DFT results

At the LDA level, PdNi3SiGe3 (Pm) (+3.6% uniaxial strain along [100]) shows a cell volume per atom of 13.3 A^3/atom.

At the GGA-PBEsol level, Hf₃C₂ (No. 194) shows a cell volume per atom of 14.9 A^3/atom.

According to GGA-PBE, Zr2Si3C3Sn2 (R3m) has a cell volume per atom of 17.5 A^3/atom.

At the GGA-PBEsol level, PdNiGe₂ (No. 31) (-2.4% uniaxial strain along [010]) shows a cell volume per atom of 14.5 A^3/atom.